Simulation summary

In3Ga2As2Sb3(100) surface (space group I-4m2), 4.4-Å-thick slab by HISS -> ionisation energy 5.18 eV